Computed values

| compound | case | theory | Bader charge of O (ground state) [e] | Bader charge of O (with the core hole, counting its charge) [e] |
|---|---|---|---|---|
| α-cristobalite SiO₂(101) surface with 4.9 single silanol groups per nm² | surface O atom (bonded to H and Si, and to Al of the adsorbate; donating an H bond to O; 0.1 Å below the adsorbate-free surface's top heavy atom) beside intact adsorbed Al(iBu)3, adsorbate coverage of 0.61 per nm² | r2SCAN on r2SCAN+rVV10 geometries | -1.55 | -1.09 |